{"formula": "In2SnS5", "sg": "P1", "xc": "HSE06", "calculated widest band gap in the vicinity of the Fermi level [eV]": 2.501, "calculated energy of the lowest unoccupied state relative to the highest occupied state [eV]": 2.501}
{"formula": "CoW", "sg": "R3̄m, rhombohedral", "case": "(112̄0) surface plane, 6.7 Å film", "xc": "r²SCAN", "magnetization M [μB/atom]": 0.7}
{"formula": "Cu₂GeHgS₂Se₂", "sg": "Fmm2, orthorhombic", "case": "(1 1 0) surface plane, 5.6 Å film", "xc": "HSE12", "calculated smallest valence-to-conduction band gap at the same k-point [eV]": 2.297}
{"formula": "In3GaSe2S2", "sg": "P3m1", "case": "Zn substituting for In (site 4 of 6), 1 in 18", "xc": "rVV10", "ΔE_sub [eV]": 0.4}
{"formula": "Au₄Ti", "sg": "I4/m, tetragonal", "xc": "PBEsol", "formation enthalpy [eV atom⁻¹]": -0.3}
{"formula": "Ag₂HgS₃SnTe", "sg": "Cm, monoclinic", "case": "(0 1 0) surface plane, 8.2 Å film", "xc": "SevenNet-l3i5+D3(BJ) (machine-learned potential)", "surface energy [J/m2]": 0.4}
{"formula": "IrPZr₂", "sg": "P2₁/m, monoclinic", "case": "(0 0 1) surface plane, 7.1 Å film", "xc": "LDA", "remark": "doubtful: it includes the strain energy of another functional's geometry", "surface energy [J/m2]": 2.1}
{"formula": "ordered Hf₀.₅Ti₁.₅Mn", "sg": "P4/mmm, tetragonal", "case": "(1 0 1) surface plane, 8.6 Å film", "xc": "r²SCAN", "remark": "doubtful", "magnetization M [μB/atom]": 0.2}
{"formula": "ordered LiIn₀.₅Al₀.₅Se₂", "sg": "I4̄2m, tetragonal", "case": "Ge_In, 1 in 4", "xc": "r²SCAN", "lattice parameter a [Å]": 5.681, "c-axis lattice parameter [Å]": 12.06, "average distance from the dopant site to its 4 nearest neighbors [Å]": 2.554, "ΔV/V (per-atom volumes) [%]": -0.459}
{"formula": "Mg₃Sr₄", "sg": "I4/mmm, tetragonal", "case": "(1 0 1) surface plane, 8.1 Å film", "xc": "LDA", "N(E) within ~0.2 eV of E_F [states/eV per atom]": 1.039}
{"formula": "WMoS3Se", "sg": "P-3m1", "case": "As substituting for Se, 1 in 6", "xc": "HSE06+D3(BJ)", "calculated energy of the lowest unoccupied state relative to the highest occupied state [eV]": 0.000}
{"formula": "HfPtSe₆Zr", "sg": "P3m1, trigonal", "case": "Br_Se (site 6 of 6), 1 in 24", "xc": "PET-MAD-S 1.6 (machine-learned potential)", "remark": "doubtful: it includes the strain energy of another functional's geometry", "ΔE_sub [eV]": 0.4}
{"formula": "AlPt₈", "case": "film with its surfaces parallel to the (100) planes, about 8 Å thick ({110} on the underlying cubic axes), with Ni for the outermost Pt", "xc": "HSE06", "calculated bandgap energy [eV]": 0.0}
{"formula": "CaF₄Mg", "sg": "I4₁md, tetragonal", "xc": "PET-OMat-S+D3(BJ) (machine-learned potential)", "bulk modulus K [GPa]": 78}
{"formula": "Rb2Cd2OSe2", "sg": "C2/m", "xc": "MACE-MPA-0 (machine-learned potential)", "formation enthalpy [eV atom⁻¹]": -1.1}
{"formula": "MnNiN2", "sg": "I-42d", "case": "(110) surface, 9.0 Å film", "xc": "r²SCAN", "vacuum work function [eV]": 5.0}
{"formula": "Sn3Si7", "sg": "Imm2", "case": "N substituting for Si (site 1 of 7), 1 in 21", "xc": "r²SCAN", "lattice parameter a [Å]": 3.967, "b-axis lattice constant [Å]": 4.068, "c-axis lattice parameter [Å]": 28.62, "average distance from the dopant site to its 4 nearest neighbors [Å]": 2.017, "ΔV/V (per-atom volumes) [%]": -4.110}
{"formula": "AuCa₂Pt", "sg": "Amm2, orthorhombic", "case": "(0 1 0) surface plane, 5.8 Å film", "xc": "r²SCAN+SOC", "N(E) within ~0.2 eV of E_F [states/eV per atom]": 0.361}
{"formula": "Pb₂SeSnTe₂", "sg": "P3m1, trigonal", "xc": "HSE06", "remark": "doubtful", "CBM effective mass [mₑ]": 0.14}
{"formula": "ordered Sn₀.₂₅Ge₀.₇₅", "sg": "Pmm2, orthorhombic", "case": "(1 1 0) surface plane, 10.6 Å film, hydrogen-capped", "xc": "r²SCAN", "valence band maximum below the vacuum level [eV]": 4.7}
{"formula": "ordered Sn₀.₂₅Ge₀.₇₅Se₀.₂₅Te₀.₇₅", "sg": "Pm, monoclinic", "case": "neutral V_Ge (site 2 of 3), 32-atom cell", "xc": "HSE06", "calculated widest band gap in the vicinity of the Fermi level [eV]": 0.405, "calculated energy of the lowest unoccupied state relative to the highest occupied state [eV]": 0.000}
{"formula": "ZrO2", "case": "(110) film, about 7 Å thick", "xc": "r²SCAN", "conduction band minimum below the vacuum level [eV]": 2.4}
{"formula": "Ni₃Sb", "sg": "Pm3̄n, cubic", "case": "neutral Sb_Ni, 32-atom cell", "xc": "PBEsol", "N(E) within ~0.4 eV of E_F [states/eV per atom]": 0.832}
{"formula": "TiW", "sg": "Cmme, orthorhombic", "case": "(0 1 0) surface plane, 9.1 Å film", "xc": "PET-OMat-S (machine-learned potential)", "surface energy [J/m2]": 2.3}
{"formula": "Zn11CdS2Se10", "sg": "P1", "case": "middle pair", "xc": "vdW-DF-cx", "remark": "doubtful: it includes the strain energy of another functional's geometry", "binding energy E_b of the defect pair (negative for attraction) [eV]": -0.073}
{"formula": "AlCTi₃", "sg": "Cmcm, orthorhombic", "case": "N_C, 1 in 6", "xc": "r²SCAN+D3(BJ)-ATM", "ΔE_sub [eV]": -2.1}
{"formula": "beta-cristobalite O₂Si", "sg": "I4̄2d, tetragonal", "case": "Bi_Si, 12.5% Bi", "xc": "mBJ", "net spin magnetic moment per cell [Bohr magnetons]": 1, "largest local spin magnetic moment μ_spin [Bohr magnetons]": 0.193}
{"formula": "AlO₅Ti₂", "sg": "Cmcm, orthorhombic", "case": "(0 0 1) surface plane, 9.7 Å film", "xc": "LDA", "remark": "doubtful: it includes the strain energy of another functional's geometry", "surface energy [J/m2]": 1.8}
{"formula": "Sn2S3Te", "case": "neutral Sn vacancy (next to 5 S and 1 Te) in a sheet, 36-atom cell", "xc": "r²SCAN", "thickness between the outermost atoms [Å]": 3.836, "mean outward relaxation of the nearest neighbours around the defect [Å]": -0.288, "greatest distance moved by any host atom [Å]": 2.481}
{"formula": "Hf2NbPd9", "sg": "P4/mmm", "case": "Zr substituting for Hf, 1 in 4", "xc": "PBEsol", "ΔE_sub [eV]": 0.2}
{"formula": "Ba₂O₄Sc", "sg": "I4/mmm, tetragonal", "xc": "PBEsol", "bulk modulus K [GPa]": 101}
{"formula": "ordered Mg₀.₂₅Zn₀.₇₅O", "case": "film with its surfaces parallel to the (100) planes, about 11 Å thick, with Cu for the outermost Zn", "xc": "PBEsol", "average nearest-neighbor distance ⟨d_NN⟩ [Å]": 2.071, "thickness between the outermost atoms [Å]": 8.623, "nearest-neighbor distance between a substituted site and the rest of the film [Å]": 2.004}